| crystal | case | functional | remark | net growth per cycle (GPC) of Ir at 100 °C [atoms/nm²] |
|---|---|---|---|---|
| thermal ALD of Ir on Ir(111) using CpIr(1,3-butadiene) and CH₃CH(CH₃)OH | doses: 10 Pa for 2 s then 100 Pa for 10 s, with 5 s purges | a mean-field microkinetic model on rev-vdW-DF2 (worse than guessing on published processes) | this model missed its lab check; the model has no sink for the precursor's carbon, so any that stays limits growth; no growth of Ir, with solid C favoured; that may be false, as this functional puts deposition too far uphill; not yet steady | 0.0056 |